DD-PBE0 on HSE06 geometries predicts that the As_O defect in bixbyite In2O3 (charge +2, spin 1/2, about C1 symmetry, nucleus: In with 4 O at 2.06 to 2.17 Å and 1 As at 2.43 Å, 2.43 Å from the atom with the most spin) (remark: this charge is never the stable one) has a ¹¹⁵In nuclear quadrupole coupling constant of -181 MHz and a net spin within the atom's Voronoi cell of 0.005 electrons.